Computed values

The Nb_{Hf}–Y_{Hf} complex in monoclinic hafnium oxide (charge -1, spin 1/2, about C1 symmetry, nucleus: Hf with 7 O at 2.06 to 2.25 Å, 3.44 Å from the atom with the most spin) was studied in r2SCAN on HSE06 geometries, where its net spin within the atom's Voronoi cell equals 0.006 electrons.
Sc on Si's site next to interstitial O in 4H-SiC (P63mc) (4H polytype, charge 0, spin 1/2, on the quasi-cubic site of Si, about Cs symmetry, nucleus: Si with 4 C at 1.84 to 1.93 Å, 4.8 Å from the atom with the most spin) was studied in PBEsol on HSE06 geometries, where its net spin within the atom's Voronoi cell equals 0.011 electrons.